First-principles data

HSE gives substitutional iron on the gallium site complexed with a native nitrogen interstitial in wurtzite gallium nitride (P63mc, #186) (charge -1, spin 3/2, about Cs symmetry, nucleus: Ga with 4 N at 1.89 to 1.96 Å, 3.19 Å from the atom with the most spin, mean of 2 alike) (remark: the isotropic part lacks core polarization) a principal ⁶⁹Ga hyperfine value (smallest in size) of 7.28 MHz, a principal ⁶⁹Ga hyperfine value (middle in size) of 8.32 MHz and a principal ⁶⁹Ga hyperfine value (largest in size) of 9.24 MHz.